Calculated properties

CdTlRbSe₃ (C2)
functional: r2SCAN+rVV10
E_f: -0.79 eV/atom

calcium orthovanadate (C2/c)
functional: r2SCAN+U
E_f: -3.02 eV/atom
expt.: Ca3V2O8 (R3c): formation enthalpy = -3777.9 kJ/mol (298 K)

ZnAg₂SiTe₄ (I-4)
functional: HSE06+D3
E_f: -0.20 eV/atom

V₂Nb₃Al₁₀Li₅N₂₀ (P2₁)
functional: SCAN
E_f: -1.35 eV/atom